DFT results

Cu2CdGeS2Te2 in Ama2, no. 40, under biaxial strain of +1.6% in the (100) plane by r2SCAN => density of states within about 0.4 eV of the Fermi energy 0.131 states/eV per atom, total energy per atom referenced to zero strain 4.299 meV atom⁻¹, ⟨σ∥⟩ (tension positive) 1.797 GPa
Ag2SnS2Te in Cmc21, no. 36, +0.5% uniaxial strain parallel to [100] by SCAN0 => computed Eg (direct) 1.993 eV